[HSE] In₂Ga₅Sb₇ in I-4m2, Al_Ga (site 2 of 3), 1 of 10 replaced (remark: doubtful: it includes the strain energy of another functional's geometry): substitution energy = -0.06 eV
[SevenNet-0 (machine-learned potential)] full-Heusler MnCo₂Al, Sc_Co, 1 of 16 replaced: substitution energy = 0.97 eV
[BLYP] wurtzite GaP in P63mc, Ti substituting for Ga, 1 in 18 (remark: doubtful: it includes the strain energy of another functional's geometry): substitution energy = 0.00 eV
[rVV10] hexagonal GeSb4Te7 in P-3m1, Lu substituting for Sb (site 1 of 2), 1 in 12 (remark: doubtful): substitution energy = -2.56 eV
[r²SCAN] Ti₈C₅ in R-3m, Ta_Ti (3-fold site), 1 of 16 replaced: substitution energy = 0.29 eV
[HSE] Ti₅Ge₃ in P6₃/mcm, Fe_Ti (8-fold site), 1 of 20 replaced: substitution energy = 1.12 eV
[r²SCAN] chalcopyrite cadmium tin phosphide, Au_Cd, 1 of 8 replaced: substitution energy = 1.14 eV
[r²SCAN] Ca₂Ir₂O₇ in I4₁/amd, S_O (next to 2 Ir), 1 of 28 replaced: substitution energy = 2.71 eV
[GGA-PBEsol] infinite-layer CaCuO₂, K_Ca, 1 of 8 replaced: substitution energy = 4.12 eV
[PET-OMat-S (machine-learned potential)] ordered Mg₀.₅Cd₀.₅Se in P3m1, P_Se (site 5 of 6), 1 of 24 replaced: substitution energy = 2.33 eV
[r²SCAN] NaHf₂VF₁₁ in C2/m, Cl_F (site 1 of 5), 1 of 22 replaced (remark: doubtful: two programs disagree under PBEsol): substitution energy = 3.01 eV
[PET-OMat-S (machine-learned potential)] NaIn₂GaF₆ in Fm-3m, Pb_Ga, 1 of 4 replaced: substitution energy = 1.70 eV